compound & space group & method & remark & result \\
\hline
GaHg$_2$CsSe$_4$ & I222, orthorhombic & DFT-LDA & doubtful & m$_h$* (harmonic average over directions) 1.197 m₀ \\
SrGeTe$_2$ & R-3m, rhombohedral & DFT-LDA & - & m$_h$* (harmonic average over directions) 0.472 m₀ \\
SnSi$_3$O$_8$ & Pmmm, orthorhombic & DFT-LDA & - & m$_h$* (harmonic average over directions) 1.333 m₀; G$_{VRH}$ 160.9 GPa; VRH Young's modulus 405.1 GPa; isotropic Poisson ratio (VRH) 0.259; polycrystalline longitudinal sound velocity 9.738 km s⁻¹ \\
NaTl2TaO4 & Cm & N12 & - & m$_h$* (harmonic average over directions) 1.415 m₀ \\
Mg$_6$Se$_5$O & P31m, trigonal & BLYP & - & m$_h$* (harmonic average over directions) 0.626 m₀; excess enthalpy over a mechanical mixture of P63mc MgSe and P63mc MgO 63.32 meV per atom \\
GaAg$_2$LaS$_4$ & I-4, tetragonal & MS-B86bl & - & m$_h$* (harmonic average over directions) 1.948 m₀ \\
HgZnS2 & Cm & BEEF-vdW & - & m$_h$* (harmonic average over directions) 0.201 m₀ \\
RbPbSbCl6 & P312 & BLYP & - & m$_h$* (harmonic average over directions) 3.261 m₀ \\
Ga3SeS2 & P-1 & rVV10 & doubtful: it relaxed to a cell whose proportions differ from the given one's by over 8% & m$_h$* (harmonic average over directions) 0.245 m₀; G$_{VRH}$ 18.56 GPa; VRH Young's modulus 46.97 GPa; frequency of the highest optical mode at Γ in the computed cell 325.7 cm-1; excess enthalpy over a mechanical mixture of R-3m GaS and R-3m GaSe 2.875 meV per atom; isotropic Poisson ratio (VRH) 0.265 \\
Rb4H4TeS3 & Cm & GGA-PBEsol & - & m$_h$* (harmonic average over directions) 3.201 m₀; G$_{VRH}$ 8.49 GPa; VRH Young's modulus 21.81 GPa; isotropic Poisson ratio (VRH) 0.285; polycrystalline longitudinal sound velocity 2.969 km s⁻¹ \\
Ca$_2$RbCl$_5$ & Immm, orthorhombic & DFT-LDA & doubtful & m$_h$* (harmonic average over directions) 2.165 m₀ \\
SnGe3SeTe3 & R3m & DFT-LDA & - & m$_h$* (harmonic average over directions) 0.126 m₀ \\
MgAg2SiSe4 & I-42m & DFT-LDA & doubtful & m$_h$* (harmonic average over directions) 0.231 m₀ \\
SnIn$_2$BaO$_6$ & R3, rhombohedral & r2SCAN+D3(BJ) & - & m$_h$* (harmonic average over directions) 2.372 m₀ \\
Ca2Cu4Te3Se & Cm & r²SCAN & - & m$_h$* (harmonic average over directions) 0.286 m₀ \\
GaNi$_2$Zr$_2$Sb & I-42d, tetragonal & GAM & doubtful & m$_h$* (harmonic average over directions) 0.993 m₀ \\